[GAM] Zr3Co2In3 in P31m, neutral N interstitial, 24-atom cell, from the pure elements (remark: doubtful: it includes the strain energy of another functional's geometry): energy of formation = -0.09 eV
[rev-vdW-DF2] MnBr2 (manganous bromide) in #186, neutral bromine vacancy (V_Br) (site 2 of 2), 24 atoms per supercell: total magnetization of the cell = 39 μ_B, maximum site-projected spin moment = 4.401 μ_B
[HSE06+D3(BJ)] SnPt3Se8 in #12, gallium substituting for platinum (Ga_Pt) (site 1 of 2), sublattice concentration 1/6 (remark: doubtful: it includes the strain energy of another functional's geometry): ΔE_sub = -0.05 eV
[LDA] Sr3CaAu8Al4 in Imm2 (remark: doubtful: it includes the strain energy of another functional's geometry): ΔEf = -0.65 eV/atom
[MACE-MPA-0 (machine-learned potential)] CaNi2Ga in #194, (11-20) surface plane, 10.2-Å-thick slab: E_surf = 1.16 J m-2
[r²SCAN+D3(BJ)-ATM] Mg2HfTi3O10 in #8, neutral titanium vacancy (V_Ti) (site 3 of 3), 48 atoms per supercell: total magnetization of the cell = 0.000 μ_B, maximum site-projected spin moment = 0.751 μ_B
[MACE-MPA-0 (machine-learned potential)] MgCu3Zn9 in #2, neutral magnesium on the zinc site (Mg_Zn) (14-fold site), 26-site supercell, all Δμ = 0 relative to the elemental phases: energy of formation = -0.13 eV
[r²SCAN+D3(BJ)] TaZrS4 in #10, neutral native tantalum interstitial (Ta_i), 24 atoms per supercell: DOS near EF (about ±0.4 eV) = 0.471 states/eV per atom
[r2SCAN] AgCuAu2Sn2 in #67, (010) surface plane, 13.3-Å-thick slab: average nearest-neighbour interatomic distance = 2.747 Å, z_max − z_min of the slab's atomic positions = 10.97 Å, min. internuclear distance = 2.683 Å
[r2SCAN] PdF3 (palladium(II) hexafluoropalladate(IV)) in #150 (remark: doubtful: it includes the strain energy of another functional's geometry): ΔEf = -1.35 eV/atom [measured: Pd2F6 (R-3): formation enthalpy -967.4 kJ/mol (298.15 K, fluorine bomb calorimetry)]
[mBEEF] TaNb8 in #139, neutral niobium vacancy (V_Nb) (next to 8 Nb), 27 atoms per supercell: DOS near EF (about ±0.4 eV) = 1.314 states/eV per atom
[optPBE-vdW] Sr5AgZn4 in #123, (101) surface plane, 3.7-Å-thick slab (remark: doubtful: it includes the strain energy of another functional's geometry): E_surf = 0.72 J m-2
[PBEsol] Nb2ZrCr in #65: V/N = 17.0 Å³/atom
[HSE06] Fe2CoPt in #119, (100) surface plane, 5.4-Å-thick slab (remark: doubtful: the cells may be in different spin or electronic states, so their differences needn't come from the stated change): magnetic moment = 2.26 Bohr magnetons per atom
[r²SCAN+rVV10] TiSi2NbC4 in #156, neutral carbon vacancy (V_C) (next to 3 Si and 1 Ti), 32-site supercell, all Δμ = 0 relative to the elemental phases: energy of formation = 2.52 eV
[MS1] Hf4TiN5 in #87, (100) surface plane, 10.6-Å-thick slab: DOS near EF (about ±0.2 eV) = 0.378 states/eV per atom